DFT results

Q: What does r2SCAN+rVV10 give for the F interstitial in CdHg2Te2S (Cmc2_1)?
A: The relaxation volume Ω_rel of an interstitial fluorine atom is -3.4 Å^3 and the change in total magnetization of the cell upon insertion of one F atom is 0.00 μB.

Q: What does DFT-r2SCAN give for Ni2MgY2 (P4/mbm)?
A: The crystal density is 5.25 g/cc, the formation energy with respect to competing phases is 5 meV per atom, the crystal binding energy relative to isolated atoms is 4.17 eV atom⁻¹ and the density of states at the Fermi energy is 0.72 per eV per atom.

Task: estimate the DFT-r2SCAN result for InCuSeS (I2_12_12_1).
Answer: atomic volume 22.8 A^3/atom

Q: What does DFT-HSE06 give for Zr6Ga2O (Fm-3m)?
A: The computed E_g^dir is 0.23 eV and the computed E_g (with SOC) is 0.14 eV.